Computed values

1. tetragonal Sr3In2O6 in I4/mmm: HSE06+BSE reflectivity at 589 nm 13.86 %, index of refraction at 589 nm 2.186